DFT results

| crystal | functional | remark | thermodynamic threshold energy at 0 K [eV] |
|---|---|---|---|
| electron-impact dissociative attachment of SnHI3 gas forming SnI3 and H⁻ | PBE0-D3(BJ)//ωB97X-D3(BJ) | not checked against measurements | 1.93 |
| the gas-phase dissociative electron attachment e⁻ + SnF(OH) → SnF⁻ + OH | PBE0-D3(BJ)//ωB97X-D3(BJ) | not checked against measurements | 2.85 |
| the gas-phase dissociative electron attachment e⁻ + MoH2 → MoH⁻ + H | B2GP-PLYP-D3(BJ)//ωB97X-D3(BJ) | not checked against measurements; a ground state's spin is unsure; spin-contaminated | 1.93 |
| gas-phase ion-pair formation e⁻ + BMe2(SMe) → BMe(SMe)⁺ + CH3⁻ + e⁻ | ωB97M-V//ωB97X-D3(BJ) | not checked against measurements | 10.57 |